acetylacetone (enol) adsorbed on amorphous Si3N4 with 4.3 F and 4.3 NH per nm², not dissociated, surface concentration 0.86E14 cm-2 | r2SCAN+rVV10 (remark: one small patch, and a learned potential made the glass; the surface is metastable, as it has a lower form) | deformation energy of the surface 0.05 eV | energy cost of distorting the adsorbate from its free geometry to its adsorbed geometry 0.01 eV | adsorbate-slab interaction energy, excluding deformation energies -0.90 eV | adsorption energy contribution from nonlocal vdW correlation -0.40 eV
BCl3 adsorbed on bare TiC(100), coverage 0.82 per nm², intact | r2SCAN+rVV10 | deformation energy of the surface 0.30 eV | energy cost of distorting the adsorbate from its free geometry to its adsorbed geometry 2.75 eV | adsorbate-slab interaction energy, excluding deformation energies -5.00 eV | adsorption energy contribution from nonlocal vdW correlation -0.46 eV | ΔZPE_ads 0.01 eV | maximum adsorbate vibrational wavenumber (harmonic approximation) 857 cm-1
MoO2Cl2 on H-covered GaN(0001) where H occupies 3/4 of the top-layer Ga atoms, not dissociated, surface concentration 0.95E14 cm-2 | r2SCAN+rVV10 (remark: the slab has an unscreened polarization field; at best metastable, as a reacted form is lower in r2SCAN+rVV10; a bond of the surface opens) | deformation energy of the surface 0.76 eV | energy cost of distorting the adsorbate from its free geometry to its adsorbed geometry 0.59 eV | adsorbate-slab interaction energy, excluding deformation energies -3.17 eV | adsorption energy contribution from nonlocal vdW correlation -0.44 eV | ΔZPE_ads 0.03 eV | maximum adsorbate vibrational wavenumber (harmonic approximation) 922 cm-1
SiH3(NMe2) adsorbed on bare anatase TiO2(001), not dissociated, surface concentration 0.78E14 cm-2 | r2SCAN+rVV10 (remark: the real surface's reconstruction is left out; the surface is metastable, as it has a lower form) | deformation energy of the surface 1.17 eV | energy cost of distorting the adsorbate from its free geometry to its adsorbed geometry 2.74 eV | adsorbate-slab interaction energy, excluding deformation energies -6.25 eV | adsorption energy contribution from nonlocal vdW correlation -0.43 eV